DFT results

Calculations on Ca$_{2}$LaAl$_{4}$B$_{12}$ (P4/mmm, tetragonal) with PBE yield a formation enthalpy of -0.36 eV per atom.

With r2SCAN+rVV10, we obtain for LiHo(CN$_{2}$)$_{2}$ (C2/c, monoclinic) a formation enthalpy of -0.86 eV per atom.